DFT results

TaNbW5Mo (R3m), neutral W-on-Ta antisite, 32-atom cell, from the pure elements
functional: DFT (r2SCAN)
defect formation energy: 0.20 eV

alpha-SnO (P4/nmm), neutral Sn interstitial, 32-atom cell, O-rich
functional: PBE+D3
defect formation energy: 5.93 eV

akimotoite (magnesium metasilicate), point defect H_i⁰, pure-element reservoirs, 40-atom supercell
functional: PBE+D3
remark: doubtful: it includes the strain energy of another functional's geometry
defect formation energy: 5.06 eV

nickel monoboride (NiB) (Cmcm, #63), point defect Va_B⁰, 24-atom supercell, B-rich conditions
functional: DFT (r2SCAN)
defect formation energy: 0.20 eV

Cd2Zn4S3Te3 (Cm, #8), point defect Va_Te⁰ (site 1 of 3), pure-element reservoirs, 36-atom supercell
functional: PET-OMat-S+D3(BJ) (machine-learned potential)
defect formation energy: 2.54 eV

Ga4TeSe3 (P3m1), neutral Ga vacancy (site 1 of 4), 32-atom cell, from the pure elements
functional: r2SCAN+rVV10
remark: doubtful: it includes the strain energy of another functional's geometry
defect formation energy: 2.99 eV

B20 cobalt monosilicide, point defect Co_Si⁰, 32-atom supercell, Co-rich conditions
functional: PET-OMat-S (machine-learned potential)
defect formation energy: 0.56 eV

YSc3AlN5 (Cm, #8), point defect Va_N⁰ (next to 4 Sc and 2 Y), pure-element reservoirs, 50-atom supercell
functional: r2SCAN+D3(BJ)
remark: doubtful: it includes the strain energy of another functional's geometry
defect formation energy: 4.21 eV

BaFe2Se3 (Cmcm, #63), point defect Va_Ba⁰, pure-element reservoirs, 24-atom supercell
functional: DFT-LDA
defect formation energy: 3.97 eV

Cu2NI (I-4m2, #119), point defect Va_Cu⁰, pure-element reservoirs, 36-atom supercell
functional: DFT-LDA
defect formation energy: 1.74 eV

TiNbB2 (Amm2, #38), point defect Va_Ti⁰, pure-element reservoirs, 28-atom supercell
functional: PET-OMat-S (machine-learned potential)
defect formation energy: 4.68 eV

Zn3TeO6 (R3), neutral Zn vacancy (site 3 of 3), 40-atom cell, from the pure elements
functional: MACE-MPA-0 (machine-learned potential)
defect formation energy: 4.28 eV